Calculated properties

Task: estimate the r2SCAN+rVV10 result for ordered GaTe0.5Se0.5 [R3m].
Answer: K0 29 GPa

Q: What does r2SCAN+U give for InV7O18 [R32]?
A: The volumetric mass density is 2.28 g/cc and the energy relative to competing phases is 35 meV/atom.